Simulation summary

compound	space group	theory	remark	formation energy [eV per atom]
B4P2AsSb	R3m	r2SCAN	-	-0.07
intermetallic Ta5Mo4Pt	P4/mmm	r2SCAN	-	-0.28
niobium tungsten germanide (Nb4WGe3)	I4/mcm	HSE06	doubtful: it includes the strain energy of another functional's geometry	-0.50
intermetallic LaPd2Ga	R-3m	SCAN+rVV10	doubtful: it includes the strain energy of another functional's geometry	-0.90